First-principles data

1. CdHgI4 (P-4m2): LDA lowest optical phonon at the zone centre (negative if imaginary) 20.71 cm⁻¹
2. bismuth chromite (BiCrO3) (P4mm): PBEsol (remark: not the ground state; doubtful) density of states within about 0.2 eV of the Fermi level 0.079 states/eV per atom, spin polarisation near the Fermi level 81.17 %